Computed values

compound	symmetry	method	result
Ce₂NCl₂F	Ibam	r²SCAN+U	nearest neighbours (Ce–N) 2.30 Å; nearest neighbours (Ce–F) 2.55 Å; nearest neighbours (Ce–Cl) 3.12 Å
FrPbI₂Br	P4/mmm	r²SCAN+rVV10	quadrupole coupling size (I) 510 MHz; highest NQR line (I) 153 MHz; field gradient Vzz (Br) 21.4 ×10²¹ V/m²; field gradient's asymmetry (Br) 0.00; quadrupole coupling size (Br) 160 MHz; highest NQR line (Br) 79.8 MHz
Tl2MnBr3F	Immm	HSE06 hybrid DFT	sizes of the largest moments within atomic spheres (Mn) 4.11 μB
Sc₄Ni₃Rh	Pmmm	r2SCAN meta-GGA	electrons per atom (filled shells, Sc 3d) 1.9; band centre from the Fermi level (filled shells, Sc 3d) -2.32 eV; electrons per atom (filled shells, Ni 3d) 8.9; band centre from the Fermi level (filled shells, Ni 3d) -2.07 eV; electrons per atom (filled shells, Rh 4d) 8.4; band centre from the Fermi level (filled shells, Rh 4d) -2.97 eV